Q: What does RPBE//rev-vdW-DF2 give for the reaction Zr(N(CH3)2)4* + H* → Zr(N(CH3)2)3* + HN(CH3)2* on Al-terminated D023-ZrAl3(110) (remark: this method puts whole depositions too far uphill)?
A: The reaction energy with each species adsorbed separately is -0.83 eV.

Q: What does rev-vdW-DF2 give for the reaction CH3OH* → CH3* + OH* on Rh(111) precovered with 1.3 hfac per nm² (1.57 nm² cell, hfac: hexafluoroacetylacetonate) (remark: not checked against measurements)?
A: The reaction energy with each species adsorbed separately is 0.01 eV.